r2SCAN+rVV10 run on BaSrC3 (space group Cm), (11-1) surface finished: E_surf = 0.7 J m⁻²
r2SCAN run on LiRh7O12 (space group R3) finished: compression modulus = 214 GPa